Calculated properties

| crystal | case | method | remark | single-band carrier concentration at 295 K from the absolute value of the mean R$_{H}$ [×10²² cm⁻³] | carrier Hall mobility normalised to a mean free path of 1 nm at 295 K [cm² V⁻¹ s⁻¹] |
|---|---|---|---|---|---|
| C15 KBi$_{2}$ | relaxed using the r2SCAN functional | PBEsol + Boltzmann transport with a constant mean free path | the same calculation in r2SCAN missed its lab check; without dispersion, so weakly bound layers or chains may lie too far apart | 8.58 | 0.494 |